## amorphous phase of In-Ga-Zn-O with 1:3:6 cation stoichiometry, Zn atom (bonded to 4 O at 1.92 to 2.07 Å), defect-free, quenched sample 7
HSE06 on r2SCAN geometries results
remark: such values missed their lab check; a learned potential made the glass
⁶⁷Zn quadrupole coupling C_Q (eQV_zz/h): 25.2 MHz

## dissociation of SiH3Cl* into SiH2Cl* and H* on the Si-terminated TaSi2(10-12) surface precovered with 11.8 Si atoms/nm², 1.53 nm² cell
r2SCAN+rVV10//rev-vdW-DF2 results
remark: the same calculation in rev-vdW-DF2 missed its lab check on clean surfaces' barriers; it binds differently on the clean surface
ETS(covered) − ETS(clean), both relative to the gas phase: 1.05 eV